aqueous [TiCl4(H2O)2]⁻ ion, octahedral, S = 1/2
functional: ωB97M-V/SMD//B3LYP-D4 with no outer waters
lowest Ti–Cl WBI: 0.55
WBI_max(Ti–Cl): 0.72
minimum Ti–water Wiberg bond order: 0.28
Ti–H₂O Wiberg bond order (highest value): 0.30